Calculations on a sheet of AgHS in Aem2 (1 layer) with r2SCAN+D3(BJ) yield a conduction-band effective mass of 0.43 mₑ.
Calculations on the La4YIn5(110) surface in P4/mmm, tetragonal (8.1 Å film) with PBEsol (remark: doubtful: the cell's symmetry or starting geometry may have kept it from a lower structure) yield a surface formation energy of 1.0 J/m^2.
With r2SCAN, we obtain for the ScZr8(10-10) surface in P6/mmm, hexagonal (7.4 Å film) a surface formation energy of 2.0 J/m^2.
Calculations on MoRh5Ga4 in P4/mmm, tetragonal with PET-OMAD-S (machine-learned potential) yield a bulk modulus K of 206 GPa.
With r2SCAN+rVV10, we obtain for RbNbCl6 in R-3m, rhombohedral a volume per atom of 28 Å³ per atom.
Calculations on the Hf2N(001) surface in Pnnm, orthorhombic (6.4 Å film) with HISS+SOC yield a calculated energy gap of 0.0 eV.
Calculations on a neutral missing Ru atom in RuNiGe4 in Fmmm, orthorhombic (24-atom cell, from the pure elements) with PET-MAD-S 1.6 (machine-learned potential) yield a formation energy E_f of 1.6 eV.
With PET-OMat-S (machine-learned potential), we obtain for Pd3Au3Ag3In4Sn2 in R3, rhombohedral a Γ-point frequency of the computational cell's topmost phonon branch of 179.0 cm^-1.